Simulation summary

Compound & Space group & System & Functional & Remark & Maximum local spin moment [μ_B] \\
\hline
Rb₁₁SrK₄Zn₈Ge₈ & Cm, No. 8 & - & r2SCAN & doubtful & 0.016 \\
YMn₂PN & Cmcm, No. 63 & - & HSE12s & - & 3.565 \\
pyrochlore In₂Ge₂O₇ & - & point defect Re_{Ge}, 1 of 8 replaced & r2SCAN+D3(BJ)-ATM & doubtful: differences from other cells or methods may come from unequal k-meshes, smearings or other settings & 1.643 \\
Rb2NaCrF6 & Fm-3m & (110) surface, 5.9 Å film & r2SCAN+rVV10 & - & 2.496 \\
Ag₃MnF₇(010) surface & Cm, No. 8 & 10.6 Å thick & PBEsol & - & 2.488 \\
MoZnInF₆ & P312, No. 149 & - & r2SCAN & - & 1.994 \\
KRhF₆(11-20) surface & R-3, No. 148 & 7.5 Å thick & HSE06 & - & 1.170 \\
K₂NiPbN₆O₁₂ & Fm-3, No. 202 & - & PBEsol & - & 1.354 \\
MgV₂P₂O₁₀ & C2/m, No. 12 & - & r2SCAN & - & 0.788 \\
2H-GaP & - & point defect Te_{Ga}, 1 of 18 replaced & HLE16 & - & 0.283 \\
LaMnSbO₆(11-20) surface & P312, No. 149 & 10.2 Å thick & HSE06 & - & 2.748 \\
KIrF₆(11-20) surface & R-3m, No. 166 & 15.2 Å thick & PBEsol & - & 1.006 \\